Simulation summary

Be₂MgS₃ in Cc, No. 9
functional: GW (G0W0@r²SCAN)
calculated band gap: 5.0 eV

PuBrF2 in Cmcm
functional: r²SCAN+U
calculated band gap: 1.2 eV